Hf3Ni5 in #63 by DFT (r2SCAN) -> net magnetization 0.00 μ_B/atom
α-tin(II) tungstate, Li_i defect by the study of a defect (r²SCAN, against HSE06's band edges) -> defect formation energy at mid-gap under the most favorable growth conditions 0.53 eV, energy to form the interstitial from its elemental reservoir at a mid-gap Fermi level -1.88 eV